Calculated properties

## PbSiCSn (Pmn2_1)
MACE-MPA-0 (machine-learned potential) results
VRH shear modulus G: 14.83 GPa
VRH Young's modulus: 39.00 GPa
ν (Hill average): 0.315
aggregate compressional wave velocity VP: 2.772 km s⁻¹
S-wave velocity of the polycrystalline material: 1.441 km s⁻¹
Debye temperature from elastic constants: 173.3 K

## LiCaZn2 intermetallic (F-43m)
MACE-MPA-0 (machine-learned potential) results
bulk modulus K: 38 GPa

## ordered CdS0.5Se0.5 (P4/nmm)
HSE06 results
computed smallest direct gap: 1.504 eV

## NaBiZr2O6 (P4mm), on the lattice of NaBiTi2O6
PBE results
average distance from each atom to its closest neighbor: 2.045 Å
average distance from the Zr site to its first coordination shell: 1.930 Å

## Co6PdNi intermetallic (Pm), -1.5% biaxial strain in the (001) plane
PBEsol results
density of states within about 0.2 eV of the Fermi energy: 1.092 states/eV per atom
spin polarization near EF: -73.11 %
maximum spin magnetic moment on a single atom: 1.664 Bohr magnetons
⟨σ∥⟩ (tension positive): -8.058 GPa

## cobalt(II) chromite (CoCr2O4) (F-43m), -2.25% biaxial strain in the (111) plane, other dimensions held
PBE results
net magnetization: 0.86 μ_B/atom
measured: unstrained CoCr2O4 (spinel, Fd-3m): saturation moment per atom 0.0257 μB (4 K)

## Zn5S3Se2 (R3m)
LDA results
cell volume per atom: 20.2 Å³/atom

## lanthanum tetraboride (LaB4) (P4/mbm)
LDA results
formation energy: -0.59 eV/atom